At the r2SCAN+rVV10 level, benzotriazole adsorbed on dried amorphous SiO2, with strained, exposed Si and 1.4 free OH per nm² (undissociated, 0.69 molecules/nm²) (remark: one small patch, and a learned potential made the glass; the surface is metastable, as it has a lower form) shows a substrate deformation energy E$_{def}$,sub of 1.00 eV, a distortion energy of the adsorbate, E$_{dist}$,ads of 0.09 eV, an E$_{int}$ between the deformed adsorbate and surface of -2.83 eV and an E$_{ads}$,nl (nonlocal dispersion part of the adsorption energy) of -0.35 eV.

At the r2SCAN-D4//ωB97X-D3(BJ) level, gaseous Ir(thd)(CO) (name: carbonyl(2,2,6,6-tetramethyl-3,5-heptanedionato)iridium) (remark: not checked against measurements) shows a first vertical ionization energy of 7.36 eV, an adiabatic ionisation potential (AIP) of 7.30 eV, a vertical first electron affinity of 1.37 eV and an adiabatic electron affinity EA_ad of 1.73 eV.

At the r2SCAN+rVV10 on rescaled rev-vdW-DF2 geometries level, one bromine atom incorporated on the silicon sublattice of CoSi at 3.0 Å below the Co/Si-terminated (100) face (remark: the same calculation in rev-vdW-DF2 missed its lab check on pure metals; the slab may have a lower magnetic state) shows an E$_{seg}$ (vs. equivalent site 4.4 Å deep, negative when this site is preferred) of -0.43 eV.

At the rev-vdW-DF2 with HSE06 band edges level, a Sc-for-Ta substitution (ScTa) in B-O$_5$Ta$_2$ (each chemical potential set to the energy per atom of the pure element) (remark: not checked against measurements) shows a formation energy with the Fermi level at midgap of 0.83 eV and a q minimizing the formation energy E$_f$(q) at E$_F$ = E$_g$/2 above the VBM of -2 e.

According to r2SCAN on r2SCAN+rVV10 geometries, the reaction Si-O + NH3 → Si-NH2 + H-O of one molecule with one Si-O bond in SiO$_2$ (amorphous, Si:OH = 6:1, model formula Si$_{36}$O$_{75}$H$_6$) (for one 1.62 Å Si–O bond selected for low product energy, attacked Si coordinated by 4 O, leaving O by 2 Si, Si–O–Si angle 152°) (remark: not checked against measurements; the glass is a bond-switching model) has an insertion energy of the intact molecule from the gas phase to a site beside the bond in the empty glass of -0.60 eV.

According to PBE0-D3(BJ)//ωB97X-D3(BJ), the gas-phase ion-pair formation e⁻ + Ir(Me-amd)(C2H4)2 → Ir(C2H4)2⁺ + Me-amd⁻ + e⁻ (Me-amd: N,N'-dimethylacetamidinato) (remark: not checked against measurements; a ground state's spin is unsure) has a thermochemical threshold at 0 K of 9.30 eV.

At the LAK + Boltzmann transport with a constant mean free path level, ZrIn3 (space group I4/mmm) (r2SCAN structure) (remark: the same calculation in r2SCAN missed its lab check; so anisotropic that a polycrystal's value can lie far from the mean) shows an ordinary R$_H$ (B ∥ a, B → 0, 295 K) of 0.320 ×10⁻¹⁰ m³/C, a low-field ordinary Hall coeff. (295 K, B ∥ c, n-type negative) of -0.335 ×10⁻¹⁰ m³/C and a directionally averaged low-field Hall coefficient R$_0$ at T = 295 K of 0.102 ×10⁻¹⁰ m³/C.

At the TASK on r2SCAN geometries level, GaAs (space group F-43m) doped with 8.1×10²⁰ cm⁻³ Ge occupying 3.7% of the As sublattice (periodic dopants in charge state q = 0, undoped lattice parameters from r2SCAN, w/o SOC) (remark: not checked against measurements) shows a valence band maximum relative to the Fermi level of 0.260 eV and an ε$_c$ − ε$_F$ of 1.703 eV.

At the RPBE-D3(0) on r2SCAN+rVV10 geometries level, one NH3 molecule on free-standing graphene with a ten-atom hole (two fused rings) whose 8 rim atoms each carry one H (remark: r2SCAN+rVV10 missed its lab check on the few such cases measured; partly strain, at r2SCAN+rVV10's lattice constant; only a gas that has settled in a well meets a barrier) shows an E$_{TS}$ − E$_{sheet}$ − E$_{gas}$ for permeation of -0.14 eV.

According to DFT-LDA, tetragonal (P42/nmc) ZrO2 with Sc on 12.5% of the cation sites and Ta on 12.5% of the cation sites (stress-free, one quasi-random Zr24Sc4Ta4O64 cell) (remark: the same calculation in r2SCAN+rVV10 missed its lab check) has an average clamped static dielectric constant of 47.3, a lowest principal static κ at fixed strain of 22.4, an intermediate principal value of the clamped static dielectric tensor of 49.7 and a highest principal static relative permittivity at constant strain of 69.9.

According to RPBE//rev-vdW-DF2, the reaction Ru(CH2CHCHCH2)(PhEt)* → Ru(CH2CHCHCH)(PhEt)* + H* on Ru(0001) precovered with 0.6 PhEt per nm² (1.59 nm² cell, PhEt: ethylbenzene) (remark: it binds differently on the clean surface) has a change in transition-state energy from the clean surface, with both energies relative to the gas of 0.39 eV.

According to harmonic transition-state theory on r2SCAN+rVV10//rev-vdW-DF2, the conversion of adsorbed N$_2$H$_4$ and adsorbed iodine into adsorbed NH$_2$NH and adsorbed HI on N/Ti-terminated TiN(100) (remark: the same calculation in rev-vdW-DF2 missed its lab check on barriers) has a log10 of the reverse reaction rate per site in s⁻¹ at unit coverages and 300 °C of 13.0.

At the HSE06+D3(BJ) level, a Se vacancy with added 2 H near the interface of amorphous HfO2 on monolayer WSe2 (interface 1, 1.6 Å deep in the monolayer WSe$_2$) (remark: one site in one model) shows an integrated spin density in charge state -4 of 0.00 μ_B.

At the r2SCAN meta-GGA level, the coincidence interface of Cu(001) with TiN(001) (commensurate 13:9 interface supercell, rotated 33.7°, TiN strained 1.5%/1.5%) (remark: this method missed its lab check; an idealized interface) shows a work of adhesion of 1.32 J m-2 and a W$_{sep}$, each face keeping its interfacial atoms of 1.44 J m-2.

According to scalar-relativistic Hartree-Fock, the Cr + Pd system (two neutral atoms in free space) (lowest potential curve found, separated-atom asymptote set to zero) (remark: not checked against measurements) has an interaction energy at a separation of 1.2 Å of 49.03 eV, an interaction energy at a separation of 1.3 Å of 32.52 eV, an interaction energy at a separation of 1.4 Å of 21.85 eV, an interaction energy at a separation of 1.5 Å of 14.31 eV, an interaction energy at a separation of 1.6 Å of 9.370 eV and an interaction energy at a separation of 1.8 Å of 3.965 eV.

At the DFT (PBEsol) level, Sc-doped layered hexagonal GaN (58.3% of cation sites, layers held flat) (zero stress, one Sc$_{28}$Ga$_{20}$N$_{48}$ special quasirandom structure (SQS)) (remark: not checked against measurements) shows an energy referenced to the wurtzite polymorph of 20.9 meV per formula unit.

At the PBE0-D3(BJ)/SMD//B3LYP-D4 level, the aqueous cleavage of the Si-Si bond of Si(OH)3-SiH3 (a cluster model of silicon) by OH⁻ (1 further explicit water, etchant at 1 mol/L, associative path) (remark: this method missed its lab check; with so few waters the separated reactants lie too high, so the etchant seems too reactive) shows an activation free energy at 25 °C (largest rise from the reactants or any earlier minimum) of 51.0 kJ mol⁻¹ and a common logarithm of the transition-state theory (TST) rate per bond per second in 1 molar etchant at 25 °C of 3.9.

At the r2SCAN meta-GGA level, an O atom (neighbours Ga at 1.84 Å (which has 3 O), Zn at 1.88 Å (4 O), In at 2.15 Å (6 O), In at 2.61 Å (7 O); 2.95 Å from the defect) at an O vacancy (charge +1; the missing O was bonded to 1 In, 2 Ga and 1 Zn; nearest metals Ga at 1.8 Å, Ga at 1.9 Å, In at 2.7 Å, Zn at 2.9 Å and Zn at 3.7 Å) in amorphous InGaZnO4 of low density (5.24 g/cm³) (remark: a learned potential made the glass; this form is never the stable one in HSE06) shows a s-orbital spin population in the atom's PAW sphere of 0.005 electrons and an α minus β p-electron population in the atom's PAW sphere of 0.056 electrons.

At the transition-state theory on ωB97M-V//PBE0-D3(BJ) level, the gas-phase reaction NbCl5 + SiH4 → NbHCl4 + SiH3Cl (remark: not checked against measurements) shows a common logarithm of the pseudo-unimolecular rate constant in s⁻¹ at 200 °C with the co-reactant at 100 Pa of -5.0, a common logarithm of the pseudo-unimolecular rate constant in s⁻¹ at 300 °C with the co-reactant at 100 Pa of -3.6 and a common logarithm of the pseudo-unimolecular rate constant in s⁻¹ at 400 °C with the co-reactant at 100 Pa of -2.6.

At the optB88-vdW//rev-vdW-DF2 level, the surface reaction Mo(NH$_2$)Br$_4$(ads) → Mo(NH)Br$_4$(ads) + H(ads) on the Mo/N-terminated (001) plane of β-Mo$_2$N (remark: the same calculation in rev-vdW-DF2 missed its lab check) shows an E$_a$ from the adsorbed reactant of 1.35 eV.

According to B2GP-PLYP-D3(BJ)//ωB97X-D3(BJ), the gas-phase dissociation AsH2(NEt2) → AsH2 + NEt2 (remark: not checked against measurements) has a BDE at 0 K of 2.23 eV.

According to r2SCAN meta-GGA, an O vacancy with added 2 H near the interface of HfO2/SiO2 on Si0.75Ge0.25(001) strained to Si (in amorphous SiO$_2$, 0.1 Å from interface 1, where SiO$_2$ meets the top (001) surface of Si$_{0.75}$Ge$_{0.25}$) (remark: one site in one model; not checked against measurements) has a −ΔE for the capture of 2 free H atoms, with q = 0 before and after capture of 4.81 eV, a binding energy (positive if bound) relative to 2 free H atoms (Fermi level at the VBM of Si0.75Ge0.25) of 4.81 eV, a binding energy (positive if bound) relative to 2 free H atoms (Fermi level at mid-gap of Si0.75Ge0.25) of 4.81 eV and a binding energy (positive if bound) relative to 2 free H atoms (Fermi level at the CBM of Si0.75Ge0.25) of 4.81 eV.

At the ωB97M-V/SMD//B3LYP-D4 level, the aqueous-phase reaction of HF with the cyclic silicon nitride cluster Si(NH$_2$)$_2$NH(SiH$_2$NH) that breaks the Si–N bond of Si(NH$_2$)$_2$-NH (3 added explicit waters, c(etchant) = 1 mol/L, along the associative path) (remark: this method missed its lab check) shows a ΔG(separated reactants → reactant complex) at 25 °C of 4.5 kJ mol⁻¹, a ΔG‡(TS1) vs. separated reactants (Si–F formation, 25 °C) of 10.9 kJ mol⁻¹, a Gibbs free energy of the first intermediate (adduct) relative to the separated reactants at 25 °C of -44.7 kJ mol⁻¹, a ΔG of TS2 vs. separated reactants (H transfer, 25 °C) of -23.9 kJ mol⁻¹, a ΔG(IM2) relative to isolated reactants (adduct, T = 25 °C) of -32.1 kJ mol⁻¹ and a G(TS3, Si-N breaking + H transfer) − G(separated reactants) at 25 °C of -29.8 kJ mol⁻¹.

At the r2SCAN on HSE06 geometries level, the vacancy–Ga complex (VZn–GaZn) in wurtzite OZn (charge +1, spin 1, about Cs symmetry, nucleus: Zn with 4 O at 1.94 to 2.00 Å, 2.0 Å from the atom with the most spin, mean of 2 alike, the higher in isotropic coupling's size of 2 such) (remark: the isotropic part lacks core polarization) shows an isotropic hyperfine coupling constant of ⁶⁷Zn of -10.6 MHz and a ⁶⁷Zn dipolar hyperfine coupling T (A∥ = a$_{iso}$ + 2T) of -1.25 MHz.